Task: estimate the HSE06 hybrid DFT result for the point defect Bi_Hg (site 2 of 3) in ordered Hg0.6Zn0.4Se in Cm (substitution level 1/9).
Answer: calculated maximum bandgap in the neighbourhood of the Fermi energy 0.445 eV and calculated HOMO-LUMO gap 0.000 eV

Task: estimate the HSE06 hybrid DFT result for a neutral Te interstitial in Zn3Se2Te in P3m1 (48-atom cell).
Answer: calculated maximum bandgap in the neighbourhood of the Fermi energy 1.010 eV and calculated HOMO-LUMO gap 1.010 eV

Q: What does HSE06 hybrid DFT give for the point defect Bi_Ge in Na2BeGeSe4 in I-4 (substitution level 1/4)?
A: The calculated maximum bandgap in the neighbourhood of the Fermi energy is 1.241 eV, the calculated HOMO-LUMO gap is 0.539 eV, the total spin magnetic moment of the cell is 1 μ_B and the largest on-site spin moment is 0.128 μ_B.

Task: estimate the HSE06 hybrid DFT result for the point defect S_P (site 5 of 5) in Ga2AlB2P5 in Cm (10% S doping).
Answer: calculated maximum bandgap in the neighbourhood of the Fermi energy 1.233 eV and calculated HOMO-LUMO gap 0.000 eV

Q: What does HSE06 hybrid DFT give for the point defect Mg_Co in La2CoAlO6 in R-3 (substitution level 1/4) (remark: doubtful: the cells may be in different spin or electronic states, so their differences needn't come from the stated change)?
A: The calculated maximum bandgap in the neighbourhood of the Fermi energy is 3.238 eV.

Task: estimate the N12 result for Sc4C3 in I-43d.
Answer: calculated maximum bandgap in the neighbourhood of the Fermi energy 0.218 eV and calculated HOMO-LUMO gap 0.218 eV

Q: What does HISS give for the point defect N_O (next to 1 Cu and 2 W) in CuGaW2O8 in C2/c (substitution level 1/32) (remark: doubtful)?
A: The calculated maximum bandgap in the neighbourhood of the Fermi energy is 1.128 eV.

Q: What does SCAN give for Li7TaO6 in R3?
A: The calculated maximum bandgap in the neighbourhood of the Fermi energy is 4.948 eV and the calculated HOMO-LUMO gap is 4.948 eV.

Task: estimate the r2SCAN meta-GGA result for the point defect V_O^{0} (site 2 of 4) in Li3AlGa2O6 in Cm (36 atoms/cell).
Answer: calculated maximum bandgap in the neighbourhood of the Fermi energy 2.119 eV and calculated HOMO-LUMO gap 2.119 eV

Q: What does HSE06 hybrid DFT give for CrAuF6 in R-3?
A: The calculated maximum bandgap in the neighbourhood of the Fermi energy is 3.237 eV, the calculated HOMO-LUMO gap is 1.972 eV and the largest on-site spin moment is 2.446 μ_B.

Task: estimate the HSE06 hybrid DFT result for Si substituting for Se (site 2 of 2) in gamma-InSe in R3m (1 in 14).
Answer: calculated maximum bandgap in the neighbourhood of the Fermi energy 0.704 eV and calculated HOMO-LUMO gap 0.704 eV
Experimentally, undoped InSe (γ, R3m) has a band gap of 1.26 eV (single crystal, 300 K, direct).

Q: What does M11 give for Na3BrI2 in Immm?
A: The calculated maximum bandgap in the neighbourhood of the Fermi energy is 9.364 eV and the calculated HOMO-LUMO gap is 9.364 eV.

Q: What does DD-RSH-CAM give for the point defect Mg_Zn (site 1 of 2) in Cd4Zn2STe5 in P1 (substitution level 1/6)?
A: The calculated maximum bandgap in the neighbourhood of the Fermi energy is 1.831 eV and the calculated HOMO-LUMO gap is 1.831 eV.

Q: What does HSE06 hybrid DFT give for Fe substituting for Cu in Cu2HgSiS4 in Pmn21 (1 in 8)?
A: The calculated maximum bandgap in the neighbourhood of the Fermi energy is 0.631 eV, the calculated HOMO-LUMO gap is 0.620 eV, the total spin magnetic moment of the cell is 3 μ_B and the largest on-site spin moment is 2.745 μ_B.

Q: What does r2SCAN meta-GGA give for the point defect v_F^{0} (site 2 of 3) in ZnVF5 in C2/c (28 atoms/cell)?
A: The calculated maximum bandgap in the neighbourhood of the Fermi energy is 1.151 eV and the calculated HOMO-LUMO gap is 0.032 eV.

Q: What does HSE06 hybrid DFT give for 2H delafossite YCuO2?
A: The calculated maximum bandgap in the neighbourhood of the Fermi energy is 3.944 eV and the calculated HOMO-LUMO gap is 3.944 eV.
When YCuO2 (phase not stated) is measured, the optical gap is 3.5 eV.